Simulation summary

| Crystal | Space group | Case | Theory | Result |
|---|---|---|---|---|
| rhombohedral BiAlO3 | #161 | - | r²SCAN | mean linear thermal expansion (1000 K) 9.2 ppm/K; mean linear thermal expansion (1300 K) 9.3 ppm/K |
| NiCr2Se4 | C2/m | - | r²SCAN | Curie Weiss temperature -31 K |
| tetragonal MnNi2Cu | #123 | - | r2SCAN+SOC | magnetic anisotropy constant -0.80 MJ/m³; magnetic anisotropy energy -0.077 meV per magnetic atom |
| tetragonal Sc5PtGa4 | #123 | - | r²SCAN | field gradient Vzz (Pt) -7.31 ×10²¹ V/m²; field gradient's asymmetry (Pt) 0.00 |
| rhombohedral Sn2Ge4Te7 | #166 | - | r2SCAN+rVV10 | elastic constant (C44) 14.5 GPa |
| rhombohedral Ni4As3SeS4 | #146 | - | r2SCAN+SOC | magnetic anisotropy constant 0.042 MJ/m³; magnetic anisotropy energy 0.016 meV per magnetic atom |
| trigonal MnThBr6 | #162 | - | r2SCAN+SOC | orbital moments (spins along [0.04 0.04 1], Mn) 0.014 μB; orbital moments (spins along [1 1 −0.04], Mn) 0.015 μB |
| monoclinic Y2Ir2Si2C | #12 | 193Ir Mössbauer spectrum | r²SCAN | quadrupole splitting (Ir) -1.58 mm/s; field gradient Vzz (Ir) -9.39 ×10²¹ V/m²; field gradient's asymmetry (Ir) 0.76 |
| trigonal Cu2InCrO4 | #164 | - | r2SCAN+U | Curie temperature 47 K; mean field temperature 106 K; Curie Weiss temperature 106 K; magnon bandwidth 27 meV |
| cubic SrGaF6 | #225 | - | HSE | calculated band gap 0.72 eV |
| hexagonal VIrSi | #187 | - | r²SCAN | field gradient Vzz (Ir) 13.3 ×10²¹ V/m²; field gradient's asymmetry (Ir) 0.00 |
| Mn3Cr4CmO12 | Im-3 | at 600 K | r2SCAN+U | frequency below which heat is carried (50%) 61 cm-1; frequency below which heat is carried (90%) 336 cm-1 |